| Compound | System | Functional | Remark | Energy relative to AbC AbbA stacking [meV per unit cell] | Perpendicular distance between facing atomic planes of neighbouring layers [Å] | Potential step ΔV (upper minus lower vacuum) [mV] |
|---|---|---|---|---|---|---|
| bilayer of GaSe-type Ga2SeTe (Te-Ga-Ga-Se from the bottom) on ZrSe2 with its upper layer shifted 1/6 of the cell's long diagonal from AbC CaaC stacking | labels start at the bottom plane, anions in upper case, common lattice imposed by strain, AbC AbbA falls at 1/3 | r2SCAN+rVV10 | not checked against measurements; rough, as the gap is nearly or fully closed | 49.61 | 3.672 | -171.3 |